PBEsol+DMFT predicts that NbPt2 [Immm] has a highest long-lived on-site d-electron moment in the paramagnetic (PM) phase of 0.100 μB, a maximum equal-time d-shell moment of 1.721 μB and a quasiparticle mass renormalisation of 1.060.

PET-MAD-S 1.6 (machine-learned potential) gives triclinic AlInTeS₅ [P1, no. 1] (remark: doubtful: this method may have relaxed the cell to another structure than the given one) a Hill shear modulus of 9.80 GPa and a Hill-averaged Young's modulus of 23.79 GPa.

PET-MAD-S 1.6 (machine-learned potential) predicts that trigonal Ca₃Au₂ [P-3m1, no. 164] has a Hill shear modulus of 18.10 GPa, a Hill-averaged Young's modulus of 47.23 GPa, a single-crystal elastic constant C11 of 62.22 GPa, a single-crystal elastic constant C12 of 28.08 GPa, a single-crystal elastic constant C13 of 30.18 GPa and a single-crystal elastic constant C33 of 60.97 GPa.

mBEEF predicts that NbNiCuAl [F-43m] has an electronic density of states near the Fermi level (within about 0.2 eV) of 0.511 states/eV per atom and a mean Fermi velocity ⟨v_F⟩ of 4.015 10⁵ m/s.